First-principles data

compound & space group & case & functional & remark & result \\
\hline
CCrMo & P3m1, #156 & V_Cr^{0}, 27-atom supercell & r²SCAN & - & density of electronic states g(E) within roughly 0.4 eV on either side of the Fermi level 0.634 states/eV per atom \\
YbZn11 & I41/amd & neutral Yb-on-Zn antisite (site 1 of 3), 24-atom cell & r²SCAN & doubtful & density of electronic states g(E) within roughly 0.4 eV on either side of the Fermi level 1.334 states/eV per atom \\
La4Si5Zn3 & P-6m2, #187 & Hg_Zn (site 2 of 2), 1 out of 9 & r²SCAN & - & density of electronic states g(E) within roughly 0.4 eV on either side of the Fermi level 0.433 states/eV per atom \\
Fe6PdNi5 & Cmmm & - & HSE12s & - & density of electronic states g(E) within roughly 0.4 eV on either side of the Fermi level 0.360 states/eV per atom \\
Ga2La5Sn & I4/mcm, #140 & - & r²SCAN+rVV10 & - & density of electronic states g(E) within roughly 0.4 eV on either side of the Fermi level 0.981 states/eV per atom \\
Cu3Au-type MnPt3 & - & Ir_Pt, 4.17% Ir substitution & HSE & - & density of electronic states g(E) within roughly 0.4 eV on either side of the Fermi level 0.501 states/eV per atom; spin polarisation near the Fermi level 8.84 %; net μ_spin per cell 39.18 μB; largest atomic spin magnetic moment 4.308 μB \\
CsGaP & Immm, #71 & Ge_P, 1 out of 10 & HSE & - & density of electronic states g(E) within roughly 0.4 eV on either side of the Fermi level 0.169 states/eV per atom \\
AgPd6Sb & P4/mmm, #123 & O_i^{0}, 32-atom supercell & HSE & - & density of electronic states g(E) within roughly 0.4 eV on either side of the Fermi level 0.434 states/eV per atom \\
AgAlSc & P-62c, #190 & - & AM05 & - & density of electronic states g(E) within roughly 0.4 eV on either side of the Fermi level 0.525 states/eV per atom \\
GaPt6Ti & P4/mmm, #123 & Fe_Pt (next to 2 Ga, 8 Pt and 2 Ti), 1 out of 24 & HSE & - & density of electronic states g(E) within roughly 0.4 eV on either side of the Fermi level 0.292 states/eV per atom; spin polarisation near the Fermi level -11.26 %; net μ_spin per cell 4.856 μB; largest atomic spin magnetic moment 3.469 μB \\
Au3In3Sn & R-3, #148 & Si_Sn, 1 out of 4 & BEEF-vdW & - & density of electronic states g(E) within roughly 0.4 eV on either side of the Fermi level 0.389 states/eV per atom \\
CSnTi3 & C2/m, #12 & W_Ti (site 2 of 2), 1 out of 18 & optB88-vdW & - & density of electronic states g(E) within roughly 0.4 eV on either side of the Fermi level 0.932 states/eV per atom \\
Zn2Ga2Al3 & P-1 & neutral Al vacancy (next to 6 Al, 3 Ga and 3 Zn), 28-atom cell & HSE & - & density of electronic states g(E) within roughly 0.4 eV on either side of the Fermi level 0.329 states/eV per atom \\
ordered V3As0.5P0.5 & Pm-3, #200 & - & GGA-PBEsol & - & density of electronic states g(E) within roughly 0.4 eV on either side of the Fermi level 0.784 states/eV per atom; mixing energy relative to V3P and V3As in the Pm-3n structure 7.408 meV per atom \\
Cu4PdY5 & P4/mmm, #123 & V_Y^{0} (site 3 of 3), 40-atom supercell & GGA-PBEsol & - & density of electronic states g(E) within roughly 0.4 eV on either side of the Fermi level 0.720 states/eV per atom \\
Sr2LaRh4Sb3 & C222 & - & MS1 & - & density of electronic states g(E) within roughly 0.4 eV on either side of the Fermi level 0.618 states/eV per atom \\